{"compound": "Cl-terminated (-111) surface of monoclinic HfO2 with 9.2 Cl atoms per nm²", "system": "reaction Hf* + 4 Cl* + 4 H2O(g) → Hf vacancy + Hf(OH)4(g) + 4 HCl(g) at a top Hf atom (originally bonded to 4 O and 3 Cl), surface area of 1.31 nm² per cell", "method": "rev-vdW-DF2//r²SCAN+rVV10", "remark": "r2SCAN+rVV10 missed its lab check on which materials etch; includes the strain of a crowded layer; may include a rearrangement of the surface", "ΔE_overall per atom removed [eV]": 2.14}
{"compound": "bare low-quartz SiO2(0001), reconstructed with surface siloxane bridges, plus 7.0 added HCl per nm²", "system": "recoil ejection of H from the surface, kick along the outward normal to the H atom and not to its ligands, which has 1 H-Cl bond to the surface or its ligands and lies 0.05 Å below the highest atom, 1.44 nm² cell at 0 K", "method": "PBEsol on r²SCAN geometries", "remark": "not checked against measurements", "unrelaxed removal energy of neutral H (all atoms fixed) [eV]": 4.80}
{"compound": "oxygen outdiffusion at the ruthenium (10-11) surface", "system": "O coverage 4.5 atoms/nm² (3 per cell), most weakly bound atom moving from its most stable subsurface site (depth ≤ 2.15 Å) to its most stable surface site, the rest staying adsorbed", "method": "BEEF-vdW + harmonic transition-state theory on rescaled rev-vdW-DF2 geometries and vibrations", "remark": "not checked against measurements", "log₁₀ rate constant (s⁻¹) at 200 °C": 10.1, "log₁₀ rate constant (s⁻¹) at 300 °C": 10.7, "log₁₀ rate constant (s⁻¹) at 400 °C": 11.0}
{"compound": "alpha-Al2O3", "space_group": "R-3c", "system": "Si on Al's site, net spin 1 μB at charge -2 and 0 μB at charge -3", "method": "HISS", "remark": "such values missed their lab check", "vertical absorption energy for exciting an electron from the defect at charge -3 to the conduction band [eV]": 3.69, "Eem for hole capture at q = -3 (vertical, if radiative) [eV]": 5.75}